With r2SCAN, we obtain for Sc₃Pd₄In₂ (P3̄m1) a Sc 3d electron count per atom (filled states) of 1.8, a centroid of the occupied Sc 3d PDOS (EF = 0) of -2.20 eV, a Pd 4d electron count per atom (filled states) of 9.3, a centroid of the occupied Pd 4d PDOS (EF = 0) of -3.42 eV, an In 5s electron count per atom (filled states) of 1.2 and a centroid of the occupied In 5s PDOS (EF = 0) of -6.18 eV.